crystal  space group  system  method  result
CrIr4  I4/m  at the lattice parameters of CrCo4  DFT-PBEsol  density of states within about 0.2 eV of the Fermi level 0.630 states/eV per atom
BaSrIn2Sb2  P-3m1  -  DFT (r2SCAN)  formation energy -0.80 eV per atom